Calculated properties

When KAuH$_3$ in I4/mmm is calculated with DFT (PBEsol), the elastic stiffness constant C$_{13}$ is 12.55 GPa, the elastic stiffness constant C$_{33}$ is 45.30 GPa, the elastic stiffness constant C$_{44}$ is 16.60 GPa, the Voigt-Reuss-Hill Poisson ratio ν$_{VRH}$ is 0.217, the polycrystalline P-wave velocity is 2.673 km/s and the speed of sound (shear waves, polycrystal) is 1.607 km/s. When Sr$_2$CoN$_2$O$_8$ in C2/m is calculated with HLE16, the highest spin magnetic moment among all atomic sites is 2.530 μ_B.